La₆Sb₃As₂Te in C2/m, No. 12, neutral lanthanum vacancy (next to 3 As and 3 Sb), 36-atom cell by TM => electronic density of states near the Fermi level (within about 0.4 eV) 0.256 states/eV per atom
Co2AgCu2Al5 in Cm, neutral Al vacancy (6-fold site), 30-atom cell by r2SCAN+SOC (remark: doubtful: the average over energy may be far from the value at the Fermi level itself, and can even change the other way) => electronic density of states near the Fermi level (within about 0.4 eV) 0.438 states/eV per atom
PdF₅ in C2/c, No. 15 by TM => electronic density of states near the Fermi level (within about 0.4 eV) 0.885 states/eV per atom
Zr4NiGe in I422 by HSE06 => electronic density of states near the Fermi level (within about 0.4 eV) 0.824 states/eV per atom
HfTe2 in P63mc, Ta substituting for Hf, 1 in 8 by r²SCAN (remark: doubtful) => electronic density of states near the Fermi level (within about 0.4 eV) 0.263 states/eV per atom
Sc₃RuAl₃Sn₂ in P-62m, No. 189, hafnium replacing scandium, 1 in 9 by r²SCAN => electronic density of states near the Fermi level (within about 0.4 eV) 0.282 states/eV per atom
Cs₂Lu₂Bi₂S in I4/mmm, No. 139 by r²SCAN => electronic density of states near the Fermi level (within about 0.4 eV) 0.249 states/eV per atom
Zr4NbCN4 in Cm, neutral N interstitial, 30-atom cell by BEEF-vdW => electronic density of states near the Fermi level (within about 0.4 eV) 0.323 states/eV per atom
MnFe2Co3Ni6 in P2/m, neutral Fe-on-Co antisite (next to 4 Co, 2 Fe, 2 Mn and 4 Ni), 24-atom cell by HSE06 (remark: doubtful: the run may have ended in a false, metastable or unconverged electronic or spin state) => electronic density of states near the Fermi level (within about 0.4 eV) 0.229 states/eV per atom, DOS spin polarization near EF -12.91 %, total magnetic moment per cell 41.25 μ_B
La₄Ag₂O in I4/mmm, No. 139, neutral hydrogen in an interstitial position, 35-atom cell by r2SCAN+rVV10+SOC => electronic density of states near the Fermi level (within about 0.4 eV) 0.791 states/eV per atom
Zr₂Ti₃Ir in R-3m, No. 166, vanadium replacing titanium, 1 in 12 by HSE06 => electronic density of states near the Fermi level (within about 0.4 eV) 0.896 states/eV per atom
Y8O3N in C222 by r²SCAN => electronic density of states near the Fermi level (within about 0.4 eV) 0.627 states/eV per atom, formation energy referenced to the I41/amd phases of Y₂O and Y₂N -11.12 meV atom⁻¹
TaNb₂WS₈ in Pmm2, No. 25, bromine replacing sulfur (next to 1 Nb and 2 Ta), 1 in 16 by PBEsol => electronic density of states near the Fermi level (within about 0.4 eV) 0.442 states/eV per atom
PtNi₇Ge₈ in Cm, No. 8 by r²SCAN => electronic density of states near the Fermi level (within about 0.4 eV) 0.310 states/eV per atom
A15 V₃Au, germanium replacing gold, 1 in 8 by HSE06 => electronic density of states near the Fermi level (within about 0.4 eV) 0.698 states/eV per atom
Nb₃Mo in Fm-3m, No. 225, manganese replacing molybdenum, 1 in 8 by r²SCAN => electronic density of states near the Fermi level (within about 0.4 eV) 1.046 states/eV per atom